First-principles data

Task: estimate the RPBE ΔSCF on r2SCAN+rVV10 geometries result for a C atom (in C16H41HfN4, which has no bond to the surface; bonded to 2 H, N and C; C-N 1.46 Å, C-C 1.53 Å; one of 5 alike) of reacted Hf(NEt2)4 (turned into C16H41HfN4 (with H from the slab, with no bond to the surface)) on Ru(0001) with 1 ML of H in fcc sites (surface coverage 0.63 nm⁻²) (remark: its lab check passed, but had no case like this; other products may be lower; the hole is probably overscreened in this small cell; a charge-transfer final state, so the main line may lie higher).
Answer: EB(C 1s) (EF = 0, calibrated to one experimental line) 286.64 eV

Task: estimate the binary-encounter-Bethe (BEB) theory on G0W0 levels//ωB97X-D3(BJ) result for gaseous GeClBr2 (name: dibromochlorogermyl radical) (remark: not checked against measurements).
Answer: ⟨σ_ion v⟩ for Maxwellian electrons at kT_e = 2 eV 4.4e-16 m³/s, ⟨σ_ion v⟩ for Maxwellian electrons at kT_e = 3 eV 3.8e-15 m³/s, ⟨σ_ion v⟩ for Maxwellian electrons at kT_e = 5 eV 2.5e-14 m³/s and ⟨σ_ion v⟩ for Maxwellian electrons at kT_e = 10 eV 1.2e-13 m³/s